Simulation summary

monoclinic zirconium dioxide (P21/c), zirconium-site vanadium, net spin 0 μB at charge +1 and 1 μB at charge 0 | hybrid DFT (HSE06) (remark: from an extrapolated curve; such barriers missed their lab check, and real ones can be far lower) | Eb,n (classical, CC diagram, q = +1 before capture) 1.14 eV
gallium(III) nitride (GaN), gallium-site aluminum neighboring a missing nitrogen atom, net spin 0 μB at charge +3 and 1 μB at charge +2 | DD-r²SCAN (remark: one charge is never the lowest (negative U); the pair isn't bound at some charges; from an extrapolated curve; such barriers missed their lab check, and real ones can be far lower) | Eb,n (classical, CC diagram, q = +3 before capture) 1.15 eV
3C-SiC (F-43m), Au on Si's site, net spin 3 μB at charge 0 and 2 μB at charge -1 | DD-r²SCAN (remark: the spin is unsure; from an extrapolated curve; such barriers missed their lab check, and real ones can be far lower) | Eb,n (classical, CC diagram, q = 0 before capture) 0.32 eV | ΔEb for hole capture, q = -1 (classical, from potential energy curves along the configuration coordinate) 2.49 eV
ordered Hf0.5Zr0.5O2 (Pc), oxygen-site carbon, on the O site with 2 Hf + 2 Zr neighbours at a mean 2.19 Å, and after taking an electron on the O site with 2 Hf + 2 Zr neighbours at a mean 2.19 Å, net spin 0 μB at charge +4 and 1 μB at charge +3, in a metastable form at charge +3 | HISS (remark: it has rearranged away from the named sites; the carrier changes its orbital on the way; from an extrapolated curve; such barriers missed their lab check, and real ones can be far lower) | Eb,n (classical, CC diagram, q = +4 before capture) 0.02 eV
alpha-quartz silicon dioxide (P3221), interstitial boron, net spin 0 μB at charge +1 and 1 μB at charge 0, in a metastable form at charge 0 | HISS (remark: one charge is never the lowest (negative U); from an extrapolated curve; such barriers missed their lab check, and real ones can be far lower) | Eb,n (classical, CC diagram, q = +1 before capture) 0.02 eV | Marcus barrier for electron capture in charge state +1 0.02 eV
gallium(III) phosphide (GaP), gallium-site palladium, net spin 2 μB at charge -1 and 1 μB at charge -2 | DD-r²SCAN (remark: the spin is unsure; from an extrapolated curve; such barriers missed their lab check, and real ones can be far lower) | Eb,n (classical, CC diagram, q = -1 before capture) 0.79 eV | ΔEb for hole capture, q = -2 (classical, from potential energy curves along the configuration coordinate) 2.44 eV
monoclinic hafnia, oxygen-site nitrogen neighboring a missing oxygen atom, on the O site with 4 Hf neighbours at a mean 2.20 Å and the O site with 3 Hf neighbours at a mean 2.08 Å, net spin 1 μB at charge +2 and 0 μB at charge +1, in a metastable form at charge +2 | DD-r²SCAN (remark: one charge is never the lowest (negative U); the host also self-traps holes; from an extrapolated curve; such barriers missed their lab check, and real ones can be far lower) | ΔEb for hole capture, q = +1 (classical, from potential energy curves along the configuration coordinate) 0.00 eV
tetragonal STO (I4/mcm), titanium-site copper, net spin 1 μB at charge +2 and 0 μB at charge +1 | hybrid DFT (HSE06) (remark: a lower electronic state was found; depends on the cell's size; may include a distortion of the host itself; such barriers missed their lab check, and real ones can be far lower) | ΔEb for hole capture, q = +1 (classical, from potential energy curves along the configuration coordinate) 0.13 eV